Relaxed structures from a DFT study of interstitial H in amorphous Ga-Sn-Zn oxide (Ga:Sn:Zn = 1:2:4)

They can include metastable forms and reference structures, such as a clean host or a free molecule. Learned potentials proposed many of the starting structures, and made any amorphous part.

A periodic cell (Ga10HO95Sn20Zn40, charge -1), relaxed in r2SCAN:
166
Lattice="12.6784 0 0 0 12.6784 0 0 0 12.6784" pbc="T T T"
O 12.433 9.519 0.149
O 8.933 10.272 0.113
O 2.798 9.132 0.227
O 0.879 12.257 0.164
O 6.008 1.724 0.332
O 8.762 5.583 0.257
O 10.38 2.841 0.359
O 5.655 5.93 0.452
Zn 2.681 0.511 0.599
Sn 12.308 3.185 0.849
Zn 8.601 3.641 0.757
O 8.351 0.505 0.919
Zn 3.068 3.643 0.94
O 10.645 7.617 0.915
Zn 5.062 11.153 0.876
Zn 11.675 12.569 0.904
O 0.945 6.646 1.217
Zn 8.816 11.415 1.624
O 1.36 3.75 1.807
Sn 12.429 8.232 1.776
O 7.831 7.727 1.863
Zn 9.423 6.522 2.046
O 12.257 1.412 2.078
O 11.533 4.532 2.126
Ga 4.952 6.003 2.143
Sn 6.867 1.393 2.2
Zn 3.057 9.038 2.219
O 6.011 12.245 2.159
O 7.674 3.2 2.339
O 4.196 4.338 2.314
O 10.627 11.935 2.416
O 2.622 0.458 2.534
O 4.074 10.612 2.529
O 4.199 7.564 2.652
O 1.227 9.043 2.825
Sn 0.609 5.304 2.891
O 11.076 9.184 3.099
Ga 0.921 0.739 3.2
Zn 10.193 0.988 3.17
O 5.056 1.633 3.28
O 11.955 6.861 3.291
O 8.211 10.523 3.251
Ga 7.792 8.746 3.381
O 9.201 5.395 3.537
Sn 4.425 12.336 3.472
O 6.136 5.984 3.559
Ga 4.722 3.36 3.721
O 8.111 0.76 3.818
Zn 10.639 4.178 3.833
O 2.121 6.025 3.973
Sn 11.33 10.874 4.057
O 0.411 11.798 4.138
Zn 1.589 7.843 4.34
O 10.393 2.356 4.442
Zn 5.043 7.486 4.391
O 0.975 1.835 4.63
Sn 7.561 5.036 4.553
O 12.459 4.532 4.697
O 9.007 8.012 4.667
O 6.485 8.683 4.72
O 6.259 3.499 4.757
Sn 11.016 7.745 4.836
Sn 7.862 11.642 4.918
O 5.89 11.89 4.934
O 10.003 12.012 5.07
O 3.356 12.486 5.246
Zn 8.57 2.059 5.261
O 3.608 3.421 5.269
Zn 1.892 11.15 5.335
Zn 2.649 1.666 5.45
Zn 12.077 2.449 5.505
O 2.179 9.266 5.469
Zn 2.909 5.321 5.574
O 11.379 9.595 5.694
O 0.207 7.37 5.83
O 8.537 3.835 5.965
O 4.175 6.824 6.022
O 10.556 6.188 6.113
O 7.3 6.194 6.237
Zn 5.273 2.928 6.292
Sn 7.707 8.274 6.342
O 8.191 10.246 6.336
Sn 12.448 5.476 6.534
Zn 4.923 11.786 6.57
O 8.293 0.603 6.689
Zn 3.53 8.533 6.652
Ga 10.073 12.605 6.844
O 11.554 0.999 6.928
Zn 0.68 9.033 6.913
O 12.303 3.517 7.178
O 1.779 5.309 7.197
O 1.405 11.141 7.346
O 5.117 1.387 7.39
O 2.104 1.601 7.368
Zn 5.478 6.408 7.432
Zn 10.377 9.527 7.438
O 4.198 10.179 7.43
Ga 7.716 4.289 7.524
O 5.772 4.384 7.535
Zn 0.637 0.203 7.597
Zn 1.544 3.424 7.79
O 6.34 8.107 7.911
O 9.088 8.087 7.905
Zn 9.87 6.281 8.01
O 10.25 11.36 8.134
O 6.212 11.744 8.081
O 2.279 8.427 8.249
Sn 6.923 0.834 8.425
Ga 3.559 1.181 8.443
O 12.105 9.231 8.381
O 11.775 6.017 8.493
Zn 11.584 2.176 8.552
O 7.609 2.695 8.593
Zn 5.828 9.917 8.683
Sn 2.687 10.397 8.83
O 8.391 5.305 8.901
Zn 2.37 6.56 8.88
Ga 4.782 3.995 9.029
O 4.152 5.736 9.149
O 3.33 12.313 9.316
O 12.535 0.326 9.36
Zn 12.021 11.004 9.431
O 3.633 2.684 9.491
Zn 7.685 7.776 9.538
Zn 9.012 10.818 9.531
O 1.118 3.685 9.617
Zn 12.313 7.822 9.593
O 10.902 3.491 9.848
H 9.187 0.538 9.871
O 7.421 9.82 9.894
O 8.324 0.054 9.956
Sn 12.357 4.912 10.131
Zn 7.752 3.944 10.227
O 4.31 9.947 10.181
O 5.865 0.957 10.32
O 1.015 6.515 10.316
O 1.251 10.432 10.3
O 10.58 10.256 10.517
O 5.719 4.006 10.668
Zn 4.688 11.946 10.742
O 6.519 6.672 10.78
O 11.03 7.358 10.943
Zn 2.13 3.095 11.102
Zn 0.185 0.568 11.193
Sn 10.26 2.027 11.217
Sn 4.752 5.771 11.235
O 3.527 7.303 11.313
Zn 4.929 2.352 11.517
O 8.505 8.15 11.514
O 8.229 2.611 11.553
Ga 4.259 8.902 11.72
Ga 7.39 9.915 11.768
O 11.001 0.234 11.864
Sn 7.296 0.701 11.863
O 0.477 2.307 11.957
O 3.075 4.801 11.972
Sn 10.387 8.988 11.998
O 6.391 11.527 11.978
O 12.155 4.859 12.117
Zn 1.811 6.432 12.17
Zn 10.645 6.008 12.334
Sn 1.554 10.503 12.259
O 3.512 11.662 12.339
O 3.242 2.121 12.401
O 5.956 8.896 12.532
Sn 7.282 7.06 12.67

A periodic cell (Ga10HO95Sn20Zn40, charge -1), relaxed in HSE06:
166
Lattice="12.6784 0 0 0 12.6784 0 0 0 12.6784" pbc="T T T"
O 12.457 9.455 0.13
O 8.95 10.209 0.105
O 10.433 2.917 0.216
O 2.868 9.175 0.241
O 0.86 12.19 0.188
O 6.045 1.72 0.313
O 8.763 5.561 0.267
O 5.67 5.93 0.454
Zn 2.631 0.52 0.587
Zn 8.643 3.582 0.717
Sn 12.325 3.188 0.827
O 8.338 0.467 0.91
O 10.654 7.592 0.92
Zn 5.024 11.204 0.868
Zn 11.648 12.607 0.911
Zn 3.063 3.645 0.95
O 0.946 6.647 1.241
Zn 8.847 11.383 1.594
O 1.351 3.763 1.81
Sn 12.434 8.227 1.777
O 7.826 7.716 1.853
Zn 9.396 6.495 2.049
O 12.27 1.431 2.067
O 11.529 4.513 2.115
Ga 4.964 5.999 2.141
Sn 6.877 1.367 2.178
Zn 3.088 9.044 2.224
O 5.997 12.25 2.161
O 7.733 3.128 2.303
O 4.212 4.335 2.314
O 10.621 11.945 2.44
O 2.613 0.497 2.538
O 4.051 10.655 2.539
O 4.205 7.548 2.666
O 1.241 9.03 2.798
Sn 0.592 5.308 2.884
O 11.106 9.202 3.095
Ga 0.911 0.749 3.204
Zn 10.136 0.955 3.241
O 8.208 10.517 3.237
O 5.079 1.635 3.263
O 11.929 6.86 3.279
Ga 7.799 8.739 3.371
O 9.179 5.365 3.544
Sn 4.419 12.361 3.475
O 6.146 5.956 3.555
Ga 4.739 3.353 3.715
O 8.098 0.742 3.835
Zn 10.644 4.17 3.831
O 2.096 6.018 3.97
Sn 11.329 10.883 4.063
O 0.401 11.798 4.13
Zn 1.593 7.852 4.319
Zn 5.064 7.455 4.395
O 10.376 2.354 4.473
Sn 7.559 5.04 4.575
O 9.015 8.011 4.649
O 0.932 1.804 4.667
O 12.457 4.549 4.688
O 6.5 8.66 4.709
O 6.272 3.495 4.755
Sn 11.019 7.76 4.819
Sn 7.854 11.629 4.893
O 5.891 11.895 4.923
O 10.012 12.026 5.093
O 3.363 12.516 5.237
Zn 8.548 2.059 5.29
O 3.617 3.407 5.252
O 2.197 9.283 5.439
Zn 1.895 11.175 5.352
Zn 2.615 1.677 5.476
Zn 12.048 2.438 5.536
Zn 2.896 5.314 5.563
O 11.357 9.598 5.671
O 0.207 7.399 5.795
O 8.518 3.846 5.986
O 4.17 6.824 6.022
O 10.569 6.218 6.094
O 7.287 6.202 6.226
Zn 5.263 2.934 6.292
Sn 7.716 8.274 6.328
O 8.164 10.246 6.294
Sn 12.453 5.523 6.505
Zn 3.543 8.561 6.623
Zn 4.944 11.791 6.572
O 8.286 0.625 6.72
Zn 0.718 9.04 6.9
Ga 10.047 12.606 6.883
O 11.472 1.07 7.084
O 12.211 3.587 7.158
O 1.755 5.286 7.173
O 1.423 11.157 7.34
O 5.103 1.405 7.417
O 2.059 1.622 7.398
Zn 5.467 6.423 7.434
Zn 10.391 9.523 7.427
O 4.213 10.192 7.43
Ga 7.679 4.317 7.526
O 5.746 4.388 7.54
Zn 0.578 0.231 7.707
Zn 1.44 3.426 7.837
O 6.358 8.114 7.895
O 9.093 8.087 7.867
Zn 9.898 6.287 8.017
O 10.211 11.329 8.129
O 6.234 11.761 8.082
O 2.308 8.432 8.21
O 12.119 9.204 8.347
Sn 6.912 0.848 8.44
O 11.828 6.091 8.448
Ga 3.528 1.194 8.451
Zn 11.189 2.516 8.467
O 7.595 2.705 8.578
Zn 5.852 9.928 8.685
Sn 2.7 10.402 8.82
O 8.358 5.339 8.878
Zn 2.385 6.582 8.873
Ga 4.772 4.001 9.046
O 4.155 5.742 9.167
O 3.358 12.304 9.293
O 3.604 2.703 9.487
Zn 7.681 7.758 9.529
Zn 12.077 10.855 9.477
O 0.084 12.625 9.491
O 1.039 3.736 9.65
Zn 12.346 7.857 9.616
Zn 9.041 10.817 9.57
H 9.187 0.541 9.838
O 10.747 3.859 9.884
O 7.447 9.803 9.905
O 8.336 0.064 9.962
Sn 12.343 5.039 10.149
Zn 7.776 3.932 10.216
O 4.344 9.947 10.17
O 5.883 0.959 10.322
O 1.049 6.562 10.317
O 1.358 10.187 10.335
O 10.593 10.146 10.519
O 5.718 4.006 10.67
Zn 4.694 11.942 10.736
O 6.518 6.653 10.789
O 11.069 7.266 10.95
Sn 10.326 2.069 11.081
Zn 2.103 3.114 11.101
Zn 0.118 0.545 11.224
Sn 4.758 5.769 11.249
O 3.548 7.297 11.348
Zn 4.931 2.347 11.53
O 8.279 2.547 11.501
O 8.524 8.095 11.5
Ga 4.283 8.9 11.701
Ga 7.395 9.904 11.771
O 10.926 0.28 11.899
Sn 7.321 0.696 11.85
O 0.497 2.268 11.971
O 3.09 4.802 11.976
Sn 10.384 8.897 11.995
O 6.418 11.529 11.972
O 12.28 4.888 12.143
Zn 1.806 6.406 12.185
Sn 1.565 10.469 12.264
O 3.507 11.695 12.324
O 3.24 2.132 12.404
Zn 10.68 5.928 12.39
O 5.983 8.872 12.51
Sn 7.295 7.042 12.661

A periodic cell (Ga10HO95Sn20Zn40, charge -1), relaxed in r2SCAN:
166
Lattice="12.6784 0 0 0 12.6784 0 0 0 12.6784" pbc="T T T"
O 8.875 10.284 0.14
O 12.394 9.555 0.187
O 6.163 1.871 0.28
O 8.656 5.614 0.321
O 2.799 9.137 0.272
O 5.64 5.929 0.436
Zn 2.621 0.437 0.543
Zn 11.633 12.512 0.705
O 10.341 2.59 0.923
Zn 3.123 3.619 0.924
Zn 8.534 3.723 0.872
O 10.606 7.634 0.928
Zn 5.048 11.13 0.857
O 8.357 0.545 0.966
Sn 12.387 3.013 1.134
O 0.883 6.594 1.143
Zn 8.748 11.422 1.661
O 7.801 7.801 1.848
Sn 12.415 8.227 1.766
O 1.445 3.73 1.862
O 12.432 1.209 2.017
O 11.627 4.549 2.113
Ga 4.967 5.969 2.139
Zn 9.365 6.596 2.082
O 5.974 12.278 2.111
Sn 6.819 1.413 2.212
Zn 3.083 9.026 2.237
O 4.216 4.303 2.317
O 10.603 11.989 2.302
O 2.647 0.309 2.473
O 7.641 3.226 2.465
Zn 10.063 1.25 2.619
O 4.171 10.541 2.551
O 4.188 7.512 2.655
O 1.244 8.972 2.803
Sn 0.658 5.342 2.89
O 11.07 9.209 3.072
Ga 0.995 0.567 3.232
O 4.992 1.618 3.261
O 11.955 6.871 3.277
O 8.187 10.53 3.28
Ga 7.75 8.758 3.4
O 9.215 5.358 3.483
O 6.211 6.003 3.493
Sn 4.434 12.288 3.482
O 8.065 0.745 3.794
Ga 4.608 3.317 3.767
Zn 10.683 4.206 3.843
O 2.169 6.006 3.985
Sn 11.26 10.926 3.995
O 0.41 11.695 4.136
O 10.454 2.299 4.24
Zn 1.623 7.825 4.344
Zn 5.036 7.422 4.389
Sn 7.553 4.915 4.451
O 0.993 1.77 4.574
O 8.997 7.985 4.631
O 12.499 4.535 4.651
O 6.453 8.647 4.737
O 6.133 3.531 4.781
Sn 11.021 7.777 4.821
Sn 7.861 11.652 4.955
O 5.883 11.884 4.959
O 9.975 11.99 5.085
Zn 8.712 1.97 5.191
O 3.334 12.453 5.232
O 3.532 3.36 5.325
Zn 12.062 2.309 5.418
O 2.271 9.222 5.428
Zn 1.898 11.085 5.366
Zn 2.59 1.595 5.539
Zn 2.908 5.285 5.617
O 11.344 9.611 5.673
O 0.218 7.362 5.809
O 8.525 3.745 5.882
O 4.186 6.774 6.027
O 10.568 6.179 6.052
O 7.327 6.097 6.192
Zn 5.254 2.865 6.323
Sn 7.694 8.211 6.323
O 8.191 10.193 6.32
Sn 12.449 5.455 6.488
Zn 4.941 11.791 6.626
O 8.344 0.576 6.7
Zn 3.582 8.519 6.656
Zn 0.691 8.978 6.932
Ga 10.089 12.526 6.867
O 11.599 0.881 6.972
O 12.295 3.469 7.036
O 1.747 5.246 7.214
O 1.4 11.02 7.314
O 5.109 1.344 7.43
O 2.051 1.52 7.447
Ga 7.692 4.327 7.422
Zn 10.311 9.494 7.416
O 5.738 4.376 7.523
Zn 5.463 6.382 7.459
O 4.206 10.167 7.467
Zn 1.483 3.354 7.847
Zn 0.614 0.087 7.857
Zn 9.865 6.276 7.949
O 9.059 8.046 7.886
O 6.34 8.079 7.904
O 6.275 11.747 8.1
O 2.29 8.325 8.188
O 10.255 11.302 8.18
Zn 11.564 2.282 8.399
O 11.717 5.898 8.434
O 12.042 9.055 8.373
Sn 7.012 0.82 8.523
Ga 3.561 1.144 8.483
O 7.57 2.73 8.535
Zn 5.867 9.92 8.693
O 8.396 5.29 8.834
Zn 2.322 6.473 8.867
Sn 2.652 10.337 8.865
Ga 4.806 3.948 9.038
O 4.13 5.689 9.169
O 3.404 12.239 9.306
H 12.621 1.542 9.408
Zn 11.942 10.742 9.375
O 3.57 2.697 9.479
Zn 7.717 7.833 9.538
O 10.7 3.375 9.72
O 1.06 3.801 9.658
Zn 9.034 11.141 9.718
O 0.622 12.005 9.653
Zn 12.651 8.045 9.877
O 7.501 9.875 9.903
O 8.366 0.274 10.045
Zn 7.864 3.891 10.146
Sn 12.208 4.941 10.097
O 4.362 9.921 10.178
O 5.845 1.012 10.348
O 0.98 6.424 10.397
O 1.457 9.597 10.409
O 5.752 3.984 10.664
O 10.566 10.397 10.664
Zn 4.751 11.928 10.73
O 6.501 6.733 10.77
Zn 0.103 0.612 10.943
O 11.127 7.457 10.966
Zn 2.092 3.146 11.085
Sn 4.781 5.75 11.208
O 3.546 7.278 11.345
Zn 4.904 2.325 11.539
Sn 10.538 2.498 11.532
O 8.537 8.112 11.52
O 8.492 2.773 11.615
O 10.915 0.548 11.681
Ga 4.221 8.911 11.719
Sn 7.428 0.763 11.809
Ga 7.356 9.979 11.754
O 11.402 4.557 11.9
O 0.194 2.428 11.955
O 3.102 4.772 11.977
Sn 10.352 9.029 12.035
O 6.405 11.602 11.994
Zn 10.425 6.145 12.249
Zn 1.916 6.479 12.193
Sn 1.527 10.453 12.188
O 3.49 11.622 12.294
O 3.148 2.088 12.363
O 5.942 8.94 12.528
Sn 7.223 7.123 12.675
O 0.811 12.235 12.659

A periodic cell (Ga10HO95Sn20Zn40, charge -1), relaxed in r2SCAN:
166
Lattice="12.6784 0 0 0 12.6784 0 0 0 12.6784" pbc="T T T"
Sn 7.232 7.086 0.041
O 12.488 9.504 0.147
O 9.002 10.273 0.094
O 0.912 12.201 0.071
O 2.884 9.058 0.221
O 8.683 5.637 0.34
O 6.591 2.209 0.386
O 5.56 5.965 0.412
Zn 2.659 0.506 0.519
O 10.207 2.539 0.699
Zn 8.375 3.676 0.719
Sn 12.269 3.096 0.816
Zn 11.79 12.374 0.786
Zn 2.992 3.636 0.917
O 10.683 7.614 0.875
Zn 4.988 11.08 0.893
O 0.905 6.591 1.137
O 8.332 0.461 1.154
Zn 8.88 11.315 1.685
O 1.311 3.724 1.786
O 7.908 7.916 1.785
Sn 12.46 8.223 1.76
O 5.621 12.67 1.852
O 12.331 1.33 1.955
O 11.513 4.519 2.021
Ga 4.882 5.989 2.116
Zn 9.435 6.649 2.053
Zn 3.115 9.045 2.229
O 4.146 4.316 2.287
O 10.678 11.935 2.316
Sn 6.817 1.528 2.364
O 2.63 0.461 2.468
Zn 10.225 1.267 2.456
O 7.662 3.384 2.588
O 4.178 10.585 2.564
O 4.093 7.487 2.747
O 1.277 8.994 2.798
Sn 0.566 5.276 2.854
O 11.105 9.197 3.08
Ga 0.931 0.683 3.154
O 8.046 10.544 3.233
O 6.325 6.162 3.253
O 11.96 6.868 3.267
Ga 7.737 8.746 3.405
Sn 4.362 12.394 3.45
O 9.261 5.542 3.54
O 5.075 1.724 3.579
Zn 10.566 4.179 3.719
O 7.975 0.748 3.815
Ga 4.399 3.401 3.811
O 2.083 5.929 3.983
Sn 11.325 10.91 4.014
O 10.424 2.278 4.135
O 0.44 11.756 4.088
Sn 7.501 4.865 4.177
Zn 1.647 7.778 4.302
Zn 5.099 7.342 4.405
O 0.971 1.824 4.539
O 12.367 4.52 4.619
O 9.036 8.114 4.671
O 5.799 4.032 4.816
Sn 11.031 7.782 4.832
O 6.463 8.608 4.752
O 5.816 11.847 4.842
Sn 7.804 11.659 4.933
O 9.953 11.9 5.035
Zn 8.753 1.946 5.144
O 3.272 12.425 5.196
Zn 12.031 2.393 5.31
Zn 1.88 11.047 5.329
O 3.385 3.365 5.39
O 2.247 9.175 5.436
Zn 2.565 1.556 5.503
O 8.381 3.75 5.619
Zn 2.878 5.308 5.633
O 11.422 9.616 5.704
O 0.219 7.336 5.8
O 4.243 6.712 6.055
O 7.361 6.143 6.172
O 10.563 6.244 6.165
Zn 5.282 2.94 6.267
Sn 7.737 8.255 6.341
O 8.028 10.259 6.355
O 8.295 0.525 6.505
Sn 12.421 5.446 6.468
Zn 4.924 11.805 6.542
Zn 3.615 8.467 6.62
Ga 10.02 12.496 6.8
O 11.472 0.955 6.874
Zn 0.717 8.966 6.913
O 12.247 3.484 7.012
O 4.934 1.315 7.186
Ga 7.976 4.573 7.246
O 1.698 5.258 7.213
O 1.368 11.018 7.321
O 1.957 1.492 7.381
Zn 5.606 6.306 7.431
O 4.25 10.135 7.377
Zn 10.428 9.598 7.512
O 6.082 4.177 7.649
Zn 0.498 0.121 7.651
Zn 1.45 3.329 7.702
O 9.147 8.174 7.882
Zn 10.96 2.454 8.036
O 9.089 3.134 8.025
O 6.416 8.081 7.971
Zn 9.987 6.443 8.087
O 6.124 11.829 8.137
O 2.348 8.315 8.199
O 10.173 11.386 8.195
Sn 6.907 0.942 8.374
Ga 3.485 1.11 8.364
O 12.12 9.028 8.411
O 11.729 5.731 8.567
Zn 5.99 9.98 8.637
O 8.376 5.588 8.803
Sn 2.746 10.315 8.768
Zn 2.4 6.465 8.877
H 9.06 3.3 8.976
Ga 4.92 3.857 9.022
O 4.228 5.605 9.069
O 3.276 12.251 9.27
O 3.714 2.585 9.435
Zn 7.832 7.897 9.499
Zn 12.242 10.714 9.529
O 0.114 12.535 9.464
O 1.209 3.517 9.572
Zn 12.372 7.607 9.618
O 11.089 2.864 9.927
O 7.611 10.04 9.909
Zn 9.194 11.304 9.878
Sn 12.363 4.572 10.119
O 4.406 9.946 10.139
O 0.99 6.274 10.322
O 1.416 10.052 10.311
Zn 7.708 4.768 10.449
O 10.698 10.314 10.604
O 8.661 0.452 10.705
O 5.772 0.808 10.741
O 5.737 3.973 10.704
Zn 4.604 11.929 10.71
O 6.645 6.465 10.788
O 10.98 7.333 10.913
Zn 0.229 0.792 11.026
Zn 2.355 3.031 11.025
O 3.52 7.27 11.133
Sn 4.741 5.725 11.178
Sn 9.983 1.942 11.377
O 8.536 3.32 11.366
O 8.485 8.131 11.487
Ga 4.263 8.856 11.624
Zn 5.14 2.397 11.723
O 11.15 0.441 11.828
Ga 7.449 9.854 11.751
O 3.077 4.781 11.938
O 0.707 2.347 12.014
O 11.787 4.597 12.002
Sn 10.41 8.97 11.981
Sn 7.223 0.472 12.123
Zn 1.836 6.419 12.126
Sn 1.626 10.446 12.231
O 6.411 11.329 12.239
Zn 10.554 6.005 12.299
O 3.471 11.599 12.317
O 5.971 8.752 12.395
O 3.418 2.113 12.465

A periodic cell (Ga10HO95Sn20Zn40, charge -1), relaxed in HSE06:
166
Lattice="12.6784 0 0 0 12.6784 0 0 0 12.6784" pbc="T T T"
Sn 7.238 7.093 0.03
O 9.002 10.26 0.109
O 0.916 12.19 0.067
O 2.902 9.082 0.209
O 12.509 9.5 0.152
O 8.688 5.658 0.341
O 6.553 2.166 0.387
O 5.573 5.979 0.412
Zn 2.654 0.51 0.526
O 10.233 2.55 0.701
Zn 8.401 3.692 0.736
Sn 12.28 3.108 0.819
Zn 11.799 12.389 0.786
Zn 2.998 3.642 0.921
O 10.683 7.64 0.89
Zn 4.977 11.089 0.891
O 8.328 0.47 1.134
O 0.89 6.598 1.136
Zn 8.886 11.336 1.685
O 1.309 3.749 1.778
O 7.877 7.91 1.79
Sn 12.465 8.231 1.762
O 5.65 12.632 1.881
O 12.353 1.341 1.956
O 11.529 4.524 2.021
Ga 4.898 5.985 2.113
Zn 9.413 6.665 2.055
Zn 3.132 9.028 2.223
O 4.151 4.323 2.292
O 10.689 11.947 2.321
Sn 6.824 1.504 2.35
O 2.635 0.456 2.475
Zn 10.265 1.279 2.469
O 7.655 3.361 2.57
O 4.162 10.592 2.565
O 4.114 7.476 2.748
Sn 0.566 5.29 2.849
O 1.29 8.981 2.782
O 11.132 9.209 3.087
Ga 0.939 0.676 3.16
O 8.069 10.546 3.24
O 6.323 6.124 3.267
O 11.966 6.882 3.273
Ga 7.753 8.755 3.408
Sn 4.372 12.385 3.449
O 5.074 1.711 3.535
O 9.246 5.518 3.516
Zn 10.588 4.195 3.728
O 7.97 0.741 3.807
Ga 4.427 3.388 3.796
O 2.069 5.939 3.978
Sn 11.325 10.914 4.015
O 10.429 2.29 4.141
O 0.434 11.749 4.083
Sn 7.508 4.831 4.157
Zn 1.621 7.787 4.304
Zn 5.12 7.323 4.408
O 0.966 1.803 4.551
O 12.382 4.533 4.617
O 9.051 8.095 4.66
O 6.484 8.59 4.748
O 5.833 3.979 4.804
Sn 11.041 7.789 4.833
O 5.826 11.84 4.835
Sn 7.81 11.66 4.929
O 9.964 11.899 5.034
Zn 8.751 1.94 5.134
O 3.281 12.425 5.181
Zn 12.03 2.382 5.321
Zn 1.883 11.051 5.334
O 3.404 3.365 5.366
O 2.229 9.176 5.445
Zn 2.57 1.56 5.503
O 8.389 3.754 5.612
Zn 2.871 5.306 5.62
O 11.414 9.612 5.696
O 0.209 7.338 5.809
O 4.241 6.717 6.058
O 7.356 6.145 6.184
O 10.578 6.243 6.15
Zn 5.266 2.937 6.273
Sn 7.748 8.247 6.331
O 8.051 10.241 6.317
O 8.293 0.508 6.484
Sn 12.422 5.45 6.458
Zn 4.925 11.792 6.53
Zn 3.593 8.468 6.625
Ga 10.014 12.492 6.798
O 11.455 0.96 6.893
Zn 0.716 8.968 6.926
O 12.221 3.499 7.008
O 4.921 1.308 7.193
Ga 7.949 4.55 7.237
O 1.684 5.253 7.198
O 1.372 11.023 7.33
O 1.954 1.502 7.38
Zn 5.619 6.32 7.423
O 4.235 10.136 7.382
Zn 10.428 9.599 7.51
O 6.06 4.167 7.648
Zn 0.493 0.129 7.667
Zn 1.419 3.332 7.713
O 9.151 8.161 7.869
Zn 10.932 2.477 8.039
O 9.042 3.075 8.007
O 6.436 8.097 7.963
Zn 9.968 6.413 8.058
O 6.141 11.816 8.109
O 2.343 8.325 8.215
O 10.158 11.384 8.191
Sn 6.889 0.928 8.361
Ga 3.476 1.121 8.367
O 12.116 9.032 8.419
O 11.72 5.729 8.573
Zn 5.979 9.981 8.639
O 8.385 5.534 8.786
Sn 2.743 10.324 8.766
Zn 2.401 6.472 8.89
H 8.974 3.206 8.957
Ga 4.91 3.872 9.031
O 4.233 5.617 9.086
O 3.28 12.253 9.255
O 3.7 2.602 9.425
Zn 7.853 7.96 9.492
Zn 12.247 10.708 9.546
O 0.118 12.531 9.475
O 1.177 3.516 9.58
Zn 12.352 7.599 9.621
O 11.06 2.882 9.938
O 7.618 10.051 9.923
Zn 9.21 11.321 9.892
Sn 12.345 4.576 10.118
O 4.4 9.949 10.134
O 0.982 6.267 10.32
O 1.436 10.069 10.318
Zn 7.711 4.761 10.449
O 10.703 10.321 10.632
O 8.664 0.473 10.725
O 5.774 0.799 10.73
O 5.726 3.977 10.706
Zn 4.587 11.934 10.71
O 6.652 6.455 10.797
O 10.985 7.354 10.939
Zn 0.212 0.793 11.036
Zn 2.343 3.053 11.03
O 3.535 7.266 11.15
Sn 4.754 5.729 11.187
Sn 9.98 1.956 11.394
O 8.529 3.316 11.398
O 8.488 8.139 11.488
Ga 4.271 8.857 11.613
Zn 5.128 2.383 11.711
O 11.137 0.459 11.838
Ga 7.453 9.862 11.761
O 3.091 4.789 11.941
O 0.694 2.357 12.018
O 11.789 4.604 11.996
Sn 10.407 8.977 11.994
Sn 7.216 0.474 12.114
Zn 1.833 6.41 12.122
Sn 1.633 10.447 12.232
O 6.421 11.336 12.244
Zn 10.575 6.023 12.321
O 3.466 11.608 12.317
O 5.979 8.753 12.378
O 3.404 2.119 12.462
